rev-vdW-DF2 run on SiH₃Cl adsorbed on Si-terminated tetragonal MoSi₂(112) precovered with 2.4 (CH₃)₃CN per nm², 1.65 nm² cell finished: net Bader charge on the adsorbate = -0.01 e, work function change on adsorption = 0.18 eV, highest harmonic wavenumber of the adsorbate = 2197 cm-1